{"compound": "(011) N₂Ti₃ surface", "space_group": "No. 71", "method": "DFT (r2SCAN)", "surface energy [J/m^2]": 2.39}
{"compound": "LuPd₂Si", "space_group": "No. 62", "method": "DFT (r2SCAN)", "degree of current spin polarization (negative when minority-spin dominated) [%]": 0.00, "minimum plasma frequency over all directions [eV]": 2.20, "free-carrier plasma frequency along the direction where it is highest [eV]": 3.31, "resistivity–mean free path product [10⁻¹⁶ Ω m²]": 29.3, "ρλ figure of merit along the optimum axis [10⁻¹⁶ Ω m²]": 19.3, "ρλ along the worst axis [10⁻¹⁶ Ω m²]": 43.4}